Crystal, Space group, Case, Theory, Remark, Result
GdCu2Si2, I4/mmm, "(001) surface, ending in Gd over Si", r2SCAN, -, vacuum work function 2.3 eV
Zn3AuLa, "Cmcm, No. 63", "(001) face, terminated by a half-occupied layer of Zn, with LaAuZn beneath", r2SCAN, -, outward relaxation of surface Zn atoms relative to the slab center -0.28 Å
V4Al23, P63/mmc, "neutral Al vacancy, site 12k at 0.21 0.42 0.53, Al-rich", r2SCAN, -, defect formation energy without geometry optimisation 0.89 eV; change in net magnetisation 0.0 Bohr magnetons
C4H5ErN2O7S, "P21/c, No. 14", -, r²SCAN+rVV10, 4f levels left out, calculated layer band gap at least 4.30 eV
MgSr2Sb2, "Cmc21, No. 36", "point defect La_Sr, crystallographic site 4a located at 0, 0.03, 0", HSE06, -, ε(+1/0) − E_v 1.34 eV; E_c − ε(+1/0) 0.02 eV
GaCuSr2O3S, "P4/nmm, No. 129", "point defect Dy_Sr, Wyckoff 2c, x = 0.25, y = 0.25, z = 0.18", HSE06, 4f levels left out, ε(+1/0) − E_v 2.04 eV; E_c − ε(+1/0) 0.02 eV
alpha-aluminum(III) oxide, "R-3c, No. 167", Cl_O-V_Al associate, PBE0, Cl_O–v_Al(+3) can rearrange into a lower defect; Cl_O–v_Al can rearrange into a lower defect; v_Al(+2) can rearrange into a lower defect; the host may rearrange around v_Al(+2); v_Al can rearrange into a lower defect, binding energy E_b (positive means attraction) for (Cl_O-V_Al)^{+3} formed from Cl_O^{+1} + V_Al^{+2} 2.53 eV
CdMg2Se3, "Cc, No. 9", "point defect V_Mg, crystallographic site 4a located at 0, 0.08, 0", r²SCAN+rVV10 with HSE06 band edges, -, "ZPL of the conduction-band-to-defect transition (initial charge state -1) 1.10 eV; Franck-Condon shift d_FC for capture of an electron by a center of charge -1 0.57 eV; avg. phonon energy (e⁻ capture at q = -1) 24 meV; lower bound on the electron–phonon coupling strength (Huang–Rhys S) for electron capture at defect charge -1 24.0; classical NMP barrier (e⁻ capture, initial charge state -1) 0.13 eV; vertical emission energy for radiative electron capture by the -1 state 0.54 eV"
rock-salt gallium mononitride, "Fm-3m, No. 225", "(100) face, GaN-terminated, with GaN beneath", r2SCAN, -, empty surface state depth below E_C 0.48 eV; average surface stress (f_xx + f_yy)/2 (positive in tension) 4.3 N/m
α-gadolinium molybdate, -, -, r2SCAN, -, E_f -2.7 eV atom⁻¹
MgBi2S4, "C2/m, No. 12", "point defect V_S, 4i, frac. coords. 0.17 0 0.68, growth conditions minimizing the defect's E_form", r²SCAN with HSE06 band edges, further charges may be stable, charge-state +2 formation energy (E_F at the VB maximum) -1.21 eV; charge-state +1 formation energy (E_F at the VB maximum) 0.24 eV; charge-state 0 formation energy (E_F at the VB maximum) 1.41 eV
(Ga0.9375Sb0.0625)2O3, "C2/m, No. 12", substitutionally disordered alloy, r2SCAN, -, E_f -2.0 eV atom⁻¹
dibarium trisilicate (Ba2Si3O8), "P21/c, No. 14", "point defect K_Ba, Wyckoff 4e, x = 0.08, y = 0.23, z = 0.11", r²SCAN with HSE06 band edges, further charges may be stable, ε(0/-1) − E_v 1.81 eV; E_c − ε(0/-1) 4.49 eV
gallium monophosphide (GaP), -, N_P-V_P associate, HSE06, N_P–v_P(-3) can rearrange into a lower defect; N_P–v_P can rearrange into a lower defect, metastable ε(-2/-3) − E_v 1.96 eV; metastable E_c − ε(-2/-3) 0.27 eV
GaBiTeO6, "P312, No. 149", point defect H_i, r²SCAN with HSE06 band edges, -, ε(+1/-1) − E_v 2.44 eV; E_c − ε(+1/-1) 1.14 eV
GdV0.375Ti0.625O3, Pnma, random alloy, r²SCAN+U, -, average magnitude of the local Gd spin moment (atomic spheres) 6.82 Bohr magnetons; average magnitude of the local Ti spin moment (atomic spheres) 0.34 Bohr magnetons; average magnitude of the local V spin moment (atomic spheres) 2.02 Bohr magnetons
GaIrCa2, "R3m, No. 160", -, r²SCAN+rVV10, -, Fermi-level DOS including spin-orbit effects 0.58 per eV per atom
HfIrSn, P-62m, "(10-10) surface, ending in Hf over Ir", r2SCAN, -, γ_surf 1.7 J m-2
rutile zinc(II) fluoride, -, point defect Zn_i, HSE06, further charges may be stable, ε(+2/0) − E_v 5.15 eV; E_c − ε(+2/0) 1.01 eV
Mn2CaP2, "P-3m1, No. 164", "(10-11) face, Mn-terminated, with P beneath", r2SCAN, -, site-projected magnetic moment of the outermost Mn atoms 3.91 Bohr magnetons
Ni7PdSi8, P-1, "(001) surface, ending in Ni3PdSi4 over Ni4Si4", r2SCAN, -, vacuum work function 4.8 eV
RbNaLi6Si2O8, C2/m, "(100) surface, ending in Rb over 2 O", r2SCAN, -, average surface stress (f_xx + f_yy)/2 (positive in tension) -0.2 N/m
AlScTeO6, "P-31c, No. 163", "(0001) face, terminated by a half-occupied layer of Sc, with 3 O beneath, from the bulk band edges", HSE06, -, VBM depth below vacuum 9.8 eV
thallium tetrathiophosphate (Tl3PS4), "Pnma, No. 62", "(001) face, S-terminated, with 2 Tl beneath", r²SCAN+rVV10, -, γ_surf 0.3 J m-2